Simulation summary

| Crystal | Theory | Remark | Reaction free energy with each gas at 1 bar (200 °C) [eV] | Reaction free energy with each gas at 1 bar (300 °C) [eV] | Reaction free energy with each gas at 1 bar (400 °C) [eV] |
|---|---|---|---|---|---|
| reaction Ni(PF3)4(g) + SiHCl3(g) + H2(g) → NiSi(s) + 4 PF3(g) + 3 HCl(g) | optB88-vdW//rev-vdW-DF2 | this method missed its lab check, putting depositions too far uphill | 0.13 | -0.48 | -1.09 |